Simulation summary

* CuSnBiTe3 (P21/m): PBEsol theoretical energy gap 0.00 eV
* SrMg6Al2 (P4/mmm): MS-B86bl electronic DOS in a window of about ±0.4 eV centered on the Fermi energy 0.436 states/eV per atom
* fluorite-type PtAl2 (Fm-3m), Mn substituting for Al, 1 in 16: r²SCAN+rVV10 electronic DOS in a window of about ±0.4 eV centered on the Fermi energy 0.385 states/eV per atom, spin polarization near E_F -3.32 %, net magnetic moment of the simulation cell (spin only) 4.253 μB, largest atomic spin magnetic moment 4.056 μB
* Cd2SnS2Se (P3m1), As on the Se site, 1/4 substitution: WC theoretical HOMO-LUMO gap 0.000 eV
* Fe5Al3 (Cmmm): r2SCAN (remark: doubtful: it relaxed to a cell whose proportions differ from the given one's by over 8%) electronic DOS in a window of about ±0.4 eV centered on the Fermi energy 0.648 states/eV per atom, spin polarization near E_F -43.12 %, largest atomic spin magnetic moment 2.811 μB, orbital moment of the most magnetic element 0.061 μB
* LaO3 (001) (Cmcm), d_slab = 6.2 Å: r2SCAN avg. NN distance r_NN 1.804 Å, extent of the slab's atomic coordinates along the surface normal 4.191 Å, smallest interatomic separation 1.319 Å
* Ag2SiSeTe2 (Cmc21): LDA (remark: doubtful: the gap is so narrow that the bands may be inverted) hole eff. mass (directional harmonic avg.) 0.549 mₑ
* Pb4Sn2Mg2Te3S5 (P1): HSE06 average bond length from S to its 6 closest atoms 3.100 Å
* Ca3Ir2B (C2/c): LDA electronic DOS in a window of about ±0.4 eV centered on the Fermi energy 0.455 states/eV per atom
* EuPtGe3 (I4mm): PBEsol+SOC largest atomic spin magnetic moment 6.470 μB, maximum absolute site-resolved orbital moment m_orb 0.320 μB
* Zr3NbC2N2 (R-3m): BEEF-vdW electronic DOS in a window of about ±0.2 eV centered on the Fermi energy 0.325 states/eV per atom
* Sr2NiCu3Si2 (P3m1): MACE-MPA-0 (machine-learned potential) bulk modulus K 62 GPa
* Y2SnC (R-3m), neutral Sn monovacancy, 28-atom cell, μ_i = μ_i(pure element): r2SCAN energy of formation 1.64 eV
* Hf4Cu4Sn2Si2AsP3 (Fmm2): SevenNet-0 (machine-learned potential) bulk modulus K 139 GPa
* KInSbH (R3m): HSE06 formation enthalpy -0.33 eV/atom
* La6IrP2Se3 (P-1), neutral H interstitial, 36-atom cell: HISS electronic DOS in a window of about ±0.4 eV centered on the Fermi energy 0.395 states/eV per atom
* Ti3Ir2NiAl3 (P-62m), Si on the Al site, 1/9 substitution: PET-MAD-S 1.6 (machine-learned potential) ΔE_sub -0.26 eV
* tin arsenide, (110) film, thickness: approx. 12 Å: PBEsol electronic DOS in a window of about ±0.2 eV centered on the Fermi energy 0.439 states/eV per atom
* Ca4Au3Zn (Pmm2): PBEsol electronic DOS in a window of about ±0.4 eV centered on the Fermi energy 0.579 states/eV per atom
* CaLa2Ag6 (P6/mmm), Zr on the La site, 1/6 substitution: PBEsol electronic DOS in a window of about ±0.4 eV centered on the Fermi energy 0.708 states/eV per atom
* rubidium pentafluoroantimonate (001) (Cmcm), d_slab = 16.9 Å: LDA ionization energy 6.58 eV
* MnFe6Al5, (010) film, around 12 Å thick, {110} surface in the parent cubic setting: PBEsol electronic DOS in a window of about ±0.2 eV centered on the Fermi energy 1.166 states/eV per atom, spin polarization near E_F -13.63 %, largest atomic spin magnetic moment 1.883 μB
* CrSi4P4 (P1): PBEsol a-axis length 4.931 Å, b-axis length 5.616 Å, c lattice constant 6.155 Å
* Pb4S2SeTe (R-3m), Ga on the Pb site (next to 3 S and 3 Se), 1/16 substitution: PBEsol ΔE_sub 0.96 eV